Computed values

[r2SCAN] Hf2ZrC3 (space group P-3m1), Va_Zr⁰ center, supercell size: 36 atoms: mean outward displacement of first-shell atoms from the defect site = 0.133 angstrom, maximum host-atom displacement Δr_max = 0.138 angstrom
[r2SCAN] In5Ga3P3As5 (space group Pmm2), As_In⁰ center (next to 2 As and 2 P), supercell size: 32 atoms: mean outward displacement of first-shell atoms from the defect site = -0.022 angstrom, maximum host-atom displacement Δr_max = 0.206 angstrom
[r2SCAN] Si3C (space group R3), Va_C⁰ center (site 1 of 3), supercell size: 48 atoms: mean outward displacement of first-shell atoms from the defect site = -0.084 angstrom, maximum host-atom displacement Δr_max = 0.800 angstrom
[r2SCAN] NaIn2GaF6 (space group Fm-3m), Ga_Na⁰ center, supercell size: 40 atoms: mean outward displacement of first-shell atoms from the defect site = 0.053 angstrom, maximum host-atom displacement Δr_max = 0.053 angstrom
[r2SCAN] Hf4Sb2AsP (space group P-3m1), As_P⁰ center, supercell size: 32 atoms: mean outward displacement of first-shell atoms from the defect site = 0.079 angstrom, maximum host-atom displacement Δr_max = 0.080 angstrom
[r2SCAN] Au2Ag (space group I4/mmm), Va_Ag⁰ center, supercell size: 27 atoms: mean outward displacement of first-shell atoms from the defect site = -0.043 angstrom, maximum host-atom displacement Δr_max = 0.065 angstrom
[r2SCAN] La2Pd4Ge3Si (space group P-4m2), Va_Ge⁰ center (5-fold site), supercell size: 30 atoms: mean outward displacement of first-shell atoms from the defect site = 0.078 angstrom, maximum host-atom displacement Δr_max = 0.105 angstrom
[r2SCAN+D3(BJ)] InSb4Te7 (space group P-3m1), In_Sb⁰ center (site 1 of 2), supercell size: 36 atoms: mean outward displacement of first-shell atoms from the defect site = -0.036 angstrom, maximum host-atom displacement Δr_max = 0.077 angstrom
[r2SCAN] K2Cd3SnP4 (space group P1), neutral Cd-on-K antisite (6-fold site), 30-atom cell: mean outward displacement of first-shell atoms from the defect site = -0.087 angstrom, maximum host-atom displacement Δr_max = 0.240 angstrom
[r2SCAN] YRh4Si2 (space group P4_2/mnm), Va_Si⁰ center, supercell size: 28 atoms: mean outward displacement of first-shell atoms from the defect site = -0.006 angstrom, maximum host-atom displacement Δr_max = 0.276 angstrom
[HSE06] KMgH9C2O10 (space group P-1), Va_H⁰ center (site 4 of 5), supercell size: 46 atoms: mean outward displacement of first-shell atoms from the defect site = 0.247 angstrom, maximum host-atom displacement Δr_max = 0.303 angstrom
[PBEsol] Ti6PtNiSi8 (space group Pm), Va_Ti⁰ center (site 3 of 6), supercell size: 32 atoms: mean outward displacement of first-shell atoms from the defect site = -0.082 angstrom, maximum host-atom displacement Δr_max = 0.565 angstrom
[r2SCAN] Rb2IrF6 (space group Fm-3m), neutral Rb vacancy, 36-atom cell: mean outward displacement of first-shell atoms from the defect site = 0.098 angstrom, maximum host-atom displacement Δr_max = 0.104 angstrom
[r2SCAN] Sr4ZnIn (space group P4/mmm), neutral Sr vacancy (13-fold site), 24-atom cell: mean outward displacement of first-shell atoms from the defect site = 0.024 angstrom, maximum host-atom displacement Δr_max = 0.899 angstrom
[r2SCAN] CdGa2Se2Te2 (space group P1), Va_Ga⁰ center (site 2 of 2), supercell size: 35 atoms: mean outward displacement of first-shell atoms from the defect site = -0.158 angstrom, maximum host-atom displacement Δr_max = 1.122 angstrom
[r2SCAN] Al7P6As (space group R3m), neutral P vacancy (site 3 of 6), 56-atom cell: mean outward displacement of first-shell atoms from the defect site = -0.151 angstrom, maximum host-atom displacement Δr_max = 0.388 angstrom
[r2SCAN] KNaTa2O6 (space group Amm2), Va_Na⁰ center, supercell size: 40 atoms: mean outward displacement of first-shell atoms from the defect site = 0.052 angstrom, maximum host-atom displacement Δr_max = 0.114 angstrom
[r2SCAN] FeCo4Ga3 (space group P4/mmm), Va_Ga⁰ center (8-fold site), supercell size: 32 atoms: mean outward displacement of first-shell atoms from the defect site = -0.015 angstrom, maximum host-atom displacement Δr_max = 0.092 angstrom
[r2SCAN] MgLa4Zn (space group P4/mmm), Va_Zn⁰ center, supercell size: 24 atoms: mean outward displacement of first-shell atoms from the defect site = -0.033 angstrom, maximum host-atom displacement Δr_max = 0.102 angstrom
[r2SCAN] Au2Cu3InSn6 (space group P-3m1), Va_Cu⁰ center (next to 2 Au and 6 Sn), supercell size: 36 atoms: mean outward displacement of first-shell atoms from the defect site = -0.078 angstrom, maximum host-atom displacement Δr_max = 0.080 angstrom
[r2SCAN+D3(BJ)] TaW2MoSe8 (space group Cm), Va_W⁰ center (site 1 of 2), supercell size: 24 atoms: mean outward displacement of first-shell atoms from the defect site = 0.041 angstrom, maximum host-atom displacement Δr_max = 0.482 angstrom
[r2SCAN] CrPd14Ga (space group P4/mmm), Va_Pd⁰ center (site 2 of 5), supercell size: 32 atoms: mean outward displacement of first-shell atoms from the defect site = -0.036 angstrom, maximum host-atom displacement Δr_max = 0.044 angstrom
[r2SCAN] TaWMo5 (space group I4mm), Ta_Mo⁰ center (site 5 of 5), supercell size: 35 atoms (remark: doubtful: the result may have an error that comes from the set-up or the analysis): mean outward displacement of first-shell atoms from the defect site = 0.012 angstrom
[r2SCAN] BaLaRu2Ge2 (space group P4mm), Va_Ge⁰ center (site 2 of 2), supercell size: 24 atoms: mean outward displacement of first-shell atoms from the defect site = 0.082 angstrom, maximum host-atom displacement Δr_max = 0.192 angstrom